Pt_5 adsorbed on a 2D h-BN monolayer, lowest form found, unreacted with the surface | DFT-PBEsol (remark: the same calculation in r2SCAN+rVV10 missed its lab check; the program warned about an electronic state) | E_b = (E_slab + n E_atom − E_cluster/slab)/n 3.89 eV
polar orthorhombic (Pca21) HfO2 with Mg on 3.12% of the cation sites and compensating vacancies on 1.56% of the O sites, (111) film at +2% biaxial strain, one quasi-random Hf31MgO63 cell, uniform polarization reversal with oxygen crossing the cation planes, through Pbcm | r2SCAN+rVV10 (remark: not checked against measurements) | transition-state energy for polarization switching, relative to the initial polar state 169.7 meV per formula unit | E_reversed − E_initial (dopants fixed in place) -1.7 meV per formula unit | P_sp (half the switching charge along c) 70.3 μC cm⁻² | out-of-plane spontaneous polarization 40.0 μC cm⁻²
the gas-phase reaction SbH2(NHMe) → SbH + MeNH2 | PBE0-D3(BJ) (remark: not checked against measurements) | ΔrH(298 K) 74.8 kJ/mol | reaction entropy at a temperature of 298 K and a pressure of 1 bar 135 J/(mol K)
gaseous C2H, name: ethynyl radical | r2SCAN-D4//ωB97X-D3(BJ) | adiabatic ionization potential 11.34 eV
single Co adatom on free-standing pristine monolayer 1H-WSe2 under 2% biaxial tensile strain | r2SCAN+rVV10 (remark: not checked against measurements; a trap on the path costs more to leave) | barrier to cross the sheet from its landing position 0.66 eV
breakup of free CF3COOH⁺ into the HOCO⁺ fragment ion and its neutral partner CF3, parent molecule: trifluoroacetic acid | ωB97M-V//ωB97X-D3(BJ) (remark: not checked against measurements) | dissociation energy at 0 K 0.49 eV
surface reaction CH2CHCH2O_ads → CH2CHCH2_ads + O_ads on single-crystal Co(0001) | harmonic transition-state theory on optB88-vdW//rev-vdW-DF2 (remark: the same calculation in rev-vdW-DF2 missed its lab check on barriers) | 200 °C forward rate constant, log10(k/s⁻¹) 8.9 | 300 °C forward rate constant, log10(k/s⁻¹) 9.6 | 400 °C forward rate constant, log10(k/s⁻¹) 10.2 | common logarithm of the rate constant of the back reaction in s⁻¹ per site, at 300 °C and unit coverages 2.3
electron-impact ion-pair formation from gas-phase WSF giving WS⁺ and F⁻ | r2SCAN-D4//ωB97X-D3(BJ) (remark: not checked against measurements) | thermodynamic threshold (T = 0 K) 10.34 eV